{"compound": "monoclinic CaGa6Te10", "space_group": "C2", "method": "r2SCAN+rVV10", "heat of formation [eV atom⁻¹]": -0.57}
{"compound": "orthorhombic AgCd2AlS4", "space_group": "Pmn2_1", "method": "HSE06", "heat of formation [eV atom⁻¹]": -0.84}
{"compound": "GaAl7O12", "space_group": "R-3", "method": "r2SCAN+rVV10", "heat of formation [eV atom⁻¹]": -3.21}
{"compound": "orthorhombic SrMg4Ni", "space_group": "Pmma", "method": "r²SCAN", "heat of formation [eV atom⁻¹]": -0.07}
{"compound": "olivine-type Ca2GeS4", "method": "r2SCAN+rVV10", "heat of formation [eV atom⁻¹]": -1.61}
{"compound": "rhombohedral PbTi(BO3)2", "space_group": "R-3", "method": "r²SCAN", "heat of formation [eV atom⁻¹]": -2.58}
{"compound": "cubic Dy6In2C", "space_group": "Fm-3m", "method": "r²SCAN", "heat of formation [eV atom⁻¹]": -0.54}
{"compound": "benitoite-type barium zirconium silicate", "method": "r²SCAN", "heat of formation [eV atom⁻¹]": -3.29}